Calculated properties

1. intermetallic Co<sub>3</sub>PtPd<sub>2</sub>, (100) thin film, slab thickness of about 11 Å, indexed in the ordered cell, Pd atoms nearest the surface replaced with Ir: HISS theoretical E<sub>g</sub> 0.00 eV
2. MoSeTe (P6<sub>3</sub>mc, hexagonal): r2SCAN+D3(BJ) theoretical E<sub>g</sub> 0.79 eV
3. Pt<sub>3</sub>ZnSb<sub>2</sub> (platinum zinc antimonide) (Cmcm, orthorhombic): HSE12+SOC theoretical E<sub>g</sub> 0.00 eV
4. intermetallic AgIn, (100) thin film, thickness: approx. 13 Å, indexing: ordered cell: HSE06 theoretical E<sub>g</sub> 0.00 eV
5. (010)-oriented intermetallic Ba<sub>3</sub>CaMg surface (Cmcm, orthorhombic), film 12.1 angstroms in thickness: HISS theoretical E<sub>g</sub> 0.00 eV
6. FrKCl<sub>2</sub> (francium potassium chloride) (R-3m, rhombohedral): HSE12s+SOC theoretical E<sub>g</sub> 5.79 eV
7. In<sub>3</sub>Se (indium selenide) (R-3m, rhombohedral), (11-20) surface, film 3.9 angstroms in thickness: PBEsol theoretical E<sub>g</sub> 0.00 eV
8. Sn<sub>2</sub>Se<sub>3</sub> (tin selenide) (R-3m, rhombohedral), nanosheet, 2L: HISS theoretical E<sub>g</sub> 0.00 eV